1. KRb3Pd2H4 [Amm2]: GGA-PBEsol longitudinal acoustic velocity (polycrystalline average) 2.718 km s⁻¹, transverse sound velocity vt of the polycrystalline aggregate 1.504 km s⁻¹, θD^el 177.5 K
2. Al₃In₄P₆As [#8]: GGA-PBEsol longitudinal acoustic velocity (polycrystalline average) 5.487 km s⁻¹, transverse sound velocity vt of the polycrystalline aggregate 3.006 km s⁻¹, θD^el 348.6 K
3. NbAl5 [Cm]: GGA-PBEsol longitudinal acoustic velocity (polycrystalline average) 6.823 km s⁻¹, transverse sound velocity vt of the polycrystalline aggregate 3.784 km s⁻¹, θD^el 495.8 K
4. Co₃TiB [#221]: MACE-MPA-0 (machine-learned potential) longitudinal acoustic velocity (polycrystalline average) 6.705 km s⁻¹, transverse sound velocity vt of the polycrystalline aggregate 3.660 km s⁻¹, θD^el 548.9 K
5. BaSrMg4As4 [C2/m]: r²SCAN longitudinal acoustic velocity (polycrystalline average) 5.070 km s⁻¹, transverse sound velocity vt of the polycrystalline aggregate 3.100 km s⁻¹, θD^el 343.9 K
6. Ag₇Ir [#225]: PET-OMat-S (machine-learned potential) longitudinal acoustic velocity (polycrystalline average) 3.755 km s⁻¹, transverse sound velocity vt of the polycrystalline aggregate 1.743 km s⁻¹, θD^el 226.5 K
7. ScTiRuFe [F-43m]: MACE-MPA-0 (machine-learned potential) longitudinal acoustic velocity (polycrystalline average) 6.076 km s⁻¹, transverse sound velocity vt of the polycrystalline aggregate 3.226 km s⁻¹, θD^el 434.9 K
8. InAgAu [#216]: PET-OMat-S (machine-learned potential) longitudinal acoustic velocity (polycrystalline average) 2.494 km s⁻¹, transverse sound velocity vt of the polycrystalline aggregate 0.242 km s⁻¹, θD^el 28.99 K
9. Fe₃Mn [#221]: r²SCAN (remark: doubtful) longitudinal acoustic velocity (polycrystalline average) 7.640 km s⁻¹, transverse sound velocity vt of the polycrystalline aggregate 4.243 km s⁻¹, θD^el 652.1 K
10. AlGaHf [#74]: GGA-PBEsol longitudinal acoustic velocity (polycrystalline average) 5.179 km s⁻¹, transverse sound velocity vt of the polycrystalline aggregate 3.144 km s⁻¹, θD^el 406.0 K
11. WSi [#198]: PET-OMAD-S (machine-learned potential) longitudinal acoustic velocity (polycrystalline average) 5.650 km s⁻¹, transverse sound velocity vt of the polycrystalline aggregate 3.125 km s⁻¹, θD^el 427.5 K
12. CrAg3Se4 [P-43m]: PET-OMat-S (machine-learned potential) longitudinal acoustic velocity (polycrystalline average) 2.422 km s⁻¹, transverse sound velocity vt of the polycrystalline aggregate 1.151 km s⁻¹, θD^el 123.3 K
13. InNiPt₂ [#123]: GGA-PBEsol longitudinal acoustic velocity (polycrystalline average) 4.473 km s⁻¹, transverse sound velocity vt of the polycrystalline aggregate 2.230 km s⁻¹, θD^el 302.7 K